crystal & space group & functional & mean Ca–neighbor distance (2 nearest neighbors) [Å] \\
\hline
Ca$_{2}$MgCdN$_{2}$I$_{2}$ & Cmm2 & DFT (PBEsol) & 2.292 \\